Computed values

- reaction Ru(tmm)(CO)3* + O* → Ru(CH2C(CH)CH2)(CO)3* + OH* on Ru(0001) precovered with 10.1 O per nm², 1.59 nm² cell, tmm: trimethylenemethane: optB88-vdW//rev-vdW-DF2 (remark: the same calculation in rev-vdW-DF2 missed its lab check on clean surfaces' barriers; the clean surface's cell may differ in width) TS energy shift, covered minus clean surface, gas-referenced 2.67 eV